compound & space group & case & theory & remark & result \\
\hline
Si & No. 227 & Mg interstitial at the Lomer dislocation, Burgers vector 1/2⟨110⟩, line along ⟨110⟩, glide plane (001), core structure: 5/7 ring, one defect per 15.4 Å of line & HSE06 on r2SCAN geometries & the same calculation in r2SCAN missed its lab check; the crystal between the cell's cores is strongly sheared & dislocation binding energy for a Fermi level 0.23 eV above the valence band maximum, positive if attractive 0.78 eV; dislocation binding energy for a Fermi level 0.93 eV above the valence band maximum, positive if attractive 1.51 eV \\
SiC & P63mc & S on C's site at the Si core of the basal 90° Shockley partial, 4H polytype, Burgers vector 1/3⟨1-100⟩, line along ⟨11-20⟩, glide plane (0001), core structure: glide set, with the double-period reconstruction, one defect per 12.3 Å of line & dielectric-dependent r2SCAN hybrid on r2SCAN geometries & the same calculation in r2SCAN missed its lab check in Si & defect–dislocation binding energy for q = +2, positive for attraction 1.35 eV \\
GaAs & No. 216 & substitutional As on the Ga site at the Ga-core 90° Shockley partial, Burgers vector 1/6⟨112⟩, line along ⟨110⟩, glide plane (111), core structure: glide set, with the double-period reconstruction, one defect per 16.0 Å of line & DFT-r2SCAN & this method missed its lab check in Si; includes the potential of a charged line, which depends on the cell & Eb to the dislocation (Eb > 0 attractive), EF at midgap, q_core = +2, q_bulk = +1 1.57 eV; defect–dislocation binding energy for q = +2, positive for attraction 1.83 eV; defect–dislocation binding energy for q = +1, positive for attraction 1.46 eV \\